[DFT (PBE)] ordered Si0.375Ge0.625 (space group P-43m, #215) (remark: doubtful): mixing energy relative to Ge and Si in the Fd-3m structure = 21.06 meV/atom
[PBE0] ordered Si0.875Ge0.125 (space group P-43m, #215) (remark: doubtful: it includes the strain energy of another functional's geometry): mixing energy relative to Ge and Si in the Fd-3m structure = 5.637 meV/atom
[DFT (PBE)] SiGe7 (space group P-43m): mixing energy relative to Ge and Si in the Fd-3m structure = 9.302 meV/atom